Computed values

PBEsol run on Ti3CoPt2GeSi2 [Amm2] (remark: doubtful: the average over energy may be far from the value at the Fermi level itself, and can even change the other way) finished: electronic density of states near the Fermi level (within about 0.4 eV) = 0.727 states/eV per atom
LAK run on beta-manganese dioxide [P4_2/mnm], neutral vacant manganese site, 24-atom cell finished: electronic density of states near the Fermi level (within about 0.4 eV) = 0.445 states/eV per atom, spin polarisation of the electronic states near the Fermi level = -25.16 %, net spin magnetization integrated over the cell = 4.334 μ_B, largest on-site spin moment = 2.683 μ_B
WC run on Pd6ZnPb [P4/mmm] finished: electronic density of states near the Fermi level (within about 0.4 eV) = 0.821 states/eV per atom
r2SCAN+rVV10 run on ordered Zr0.25Ti0.75N [Pm-3m], substitutional hafnium impurity at the zirconium site, 1 in 4 finished: electronic density of states near the Fermi level (within about 0.4 eV) = 0.419 states/eV per atom